trigonal MnRu₂CoGe₂ (P3m1, No. 156) by PBEsol → volume 13 Å³ per atom
trigonal Ti₃Ta₃Al₂C₄ (P3̄m1, No. 164), biaxially strained by +1.6% in the (112̄0) plane by SCAN → calculated band gap 0.0 eV